With transition-state theory on rev-vdW-DF2//r2SCAN+rVV10, we obtain for trimethylgallium adsorbed on a full inhibitor layer of aniline (bound by aniline + OH* → C6H6N* + H2O; 4.2 per nm²), less one molecule per cell, on amorphous HfO2 with 6.7 OH per nm² (1.19 nm² cell, gas at 10 Pa) (remark: not checked against measurements; one patch of a glass that a learned potential made; with estimated vibrations) a log10 of the equilibrium fractional coverage by the intact molecule, ignoring reactions (250 °C) of -7.4.